Calculated properties

[r2SCAN+rVV10] Zn3GeTe5 (space group P1, triclinic): average volume per atom = 29.5 Å³/atom
[GGA-PBEsol] NaSr2(SO4)2(OH) (space group P3_1, trigonal): average volume per atom = 13.2 Å³/atom
[r2SCAN+rVV10] Be2GeTe4 (space group P-42c, tetragonal): average volume per atom = 26.5 Å³/atom
[r2SCAN+D4] SbSeBr (space group Pnma): average volume per atom = 29.4 Å³/atom
[r²SCAN] Cs2AgScI6 (space group I4/m): average volume per atom = 41.5 Å³/atom
[r²SCAN] Na2SnSe2 (space group P2/c, monoclinic): average volume per atom = 27.6 Å³/atom
[GGA-PBEsol] Ca3Sc4O9 (space group C2/m): average volume per atom = 11.9 Å³/atom
[r²SCAN] AcP (space group P6_3/mmc, hexagonal): average volume per atom = 31.6 Å³/atom
[HSE] Sr4WO7 (space group P2_1, monoclinic): average volume per atom = 15.6 Å³/atom
[r²SCAN] Mn3Fe2Si3 (space group P6_3/mcm, hexagonal): average volume per atom = 12.2 Å³/atom
[r²SCAN] Bi2PtSe2 (space group P1, triclinic): average volume per atom = 27.1 Å³/atom
[r²SCAN] Ga13BiAs12 (space group R3, rhombohedral): average volume per atom = 23.4 Å³/atom
[r²SCAN] Sc2ZnSbI (space group R-3m): average volume per atom = 26.3 Å³/atom
[r²SCAN] Ag2CuAsS4 (space group I-4, tetragonal): average volume per atom = 21.0 Å³/atom
[HSE06+D3] Li3(CO3)(OH) (space group P-1, triclinic): average volume per atom = 8.6 Å³/atom
[r²SCAN] Nb5VO15 (space group P-1): average volume per atom = 11.8 Å³/atom